Within optB86b-vdW on r²SCAN geometries, the Rh_C defect in cubic TiC (titanium monocarbide) (space group Fm-3m) (chemical potentials bounded by the elemental phases or spontaneous vacancy formation, competing compounds not considered) (remark: not checked against measurements) is found to have a solution energy (Ti-rich, Rh from bulk Rh) of 4.21 eV and a solution energy (C-rich, Rh from bulk Rh) of 5.07 eV.
Within DD-r²SCAN, S_O-V_O in m-hafnium dioxide (at O sites with 3 Hf neighbors (average 2.08 Å) and 3 Hf neighbors (average 2.08 Å), spin moment 0 μB in the 0 charge state and 1 μB in the -1 charge state, with the 0 charge state in a metastable structure) (remark: one charge is never the lowest (negative U); the host also self-traps holes; such values missed their lab check) is found to have an emission width at 0 K (hole capture at charge -1) of 0.47 eV.
interstitial F in amorphous Ga-Zn oxide (Ga:Zn = 2:1) (at a site where it rests at charge -1 as a fluoride ion, with F bonded to Zn at 2.05 Å, Zn at 2.09 Å, Zn at 2.29 Å, Zn at 2.33 Å, Fermi level at the conduction band minimum, against ½F2) was studied in DD-PBE0 (remark: a learned potential made the glass; not checked against measurements; one site in one model; includes a lasting rearrangement of the glass), where its formation energy (charge -1) equals -4.36 eV.
H at an interstitial site in amorphous In-Mg oxide (In:Mg = 5:1 at. ratio) (145-atom supercell, sample 6) was studied in DD-PBE0 + transition-state theory with r²SCAN prefactors (remark: a learned potential made the glass; the activation energy is too high, to judge by measurements on In-Ga-Zn oxides), where its activation energy of the defect's diffusivity (charge +1, 100 to 400 °C) equals 1.53 eV and its log10 of the diffusivity's Arrhenius prefactor in cm²/s (charge +1, 100 to 400 °C) equals -1.2.